First-principles data

Cu diffusion along the coincidence interface of Ru(0001) with Ta-terminated WC-type TaN(0001), surface cell ratio 16:13, misorientation 13.9°, ε1 = 2.2% and ε2 = 2.2% in TaN by PBEsol (remark: the same calculation in r2SCAN missed its lab check; an idealized interface; metastable, as the host can rebuild around the defect) -> energy of the segregated solute minus that at its most stable site in bulk Ru -0.75 eV
Ga diffusion along the symmetric tilt grain boundary of hcp Ru with boundary plane (112̄1) and tilt axis [11̄00] by PBEsol (remark: the same calculation in r2SCAN missed its lab check) -> energy of the segregated solute minus that at its most stable site in bulk Ru -0.65 eV
Pd diffusion along the coincidence interface of Ru(0001) with Ti-terminated TiN(111), matched at 16:13 surface cells, rotated by 13.9°, TiN strained by 0.3% and 0.3% by r2SCAN (remark: this method missed its lab check; an idealized interface) -> energy of the segregated solute minus that at its most stable site in bulk Ru -0.61 eV
H diffusion along the coincidence interface of Ru(0001) with β-Si3N4(0001), surface cell ratio 25:3, misorientation 30°, ε1 = 2.6% and ε2 = 2.6% in Si₃N₄ by PBEsol (remark: the same calculation in r2SCAN missed its lab check; an idealized interface) -> energy of the segregated solute minus that at its most stable site in bulk Ru -0.63 eV
N diffusion along the coincidence interface of Ru(0001) with O-terminated α-quartz SiO2(0001), surface cell ratio 13:4, misorientation 13.9°, ε1 = -0.9% and ε2 = -0.9% in SiO₂ by RPBE (remark: the same calculation in r2SCAN missed its lab check; an idealized interface; some host atoms leave their sites in the lowest form) -> energy of the segregated solute minus that at its most stable site in bulk Ru -1.83 eV
Cu diffusion along the coincidence interface of Ru(0001) with Ti(0001), matched at 16:13 surface cells, rotated by 13.9°, Ti strained by 2.2% and 2.2% by RPBE (remark: the same calculation in r2SCAN missed its lab check; an idealized interface; metastable, as the host can rebuild around the defect) -> energy of the segregated solute minus that at its most stable site in bulk Ru -0.55 eV